Calculated properties

Formula; Space group; Case; Theory; Remark; Isotropic ⁹¹Zr HFCC [MHz]
HfZrO₄; Pc; hydrogen–tungsten complex (Hᵢ–W_Hf), polar orthorhombic phase, Hf and Zr in alternate (001) planes, charge -2, spin 1/2, about C1 symmetry, nucleus: Zr with 7 O at 2.05 to 2.22 Å, 3.44 Å from the atom with the most spin; PBEsol on HSE06 geometries; "hardly checked against measurements for such a metal; the isotropic part is numerically unsure by about 3 MHz; the isotropic part lacks core polarization"; -12.0
monoclinic ZrO2; P21/c; Al on Zr's site next to interstitial H, charge +1, spin 1/2, about C1 symmetry, nucleus: Zr with 7 O at 2.02 to 2.33 Å, 2.14 Å from the atom with the most spin; PBEsol on HSE06 geometries; "a lower, rearranged state exists; the isotropic part is numerically unsure by about 3 MHz; the isotropic part lacks core polarization"; 9.99